Computed values

KGdSe2 (R-3m) / r2SCAN+rVV10 shifted to the HSE06 gap / zero-frequency electronic refractive index: 2.30 / ion-clamped dielectric constant: 5.29 / 589 nm refractive index: 2.46 / birefringence Δn at long wavelengths: 0.134 / optical anisotropy Δn (589 nm): 0.189 / constringence: 10
CeHgV2O8 (I-4m2) / r2SCAN shifted to the HSE06 gap / zero-frequency electronic refractive index: 2.26 / ion-clamped dielectric constant: 5.11 / 589 nm refractive index: 2.40 / birefringence Δn at long wavelengths: 0.126 / optical anisotropy Δn (589 nm): 0.139 / constringence: 10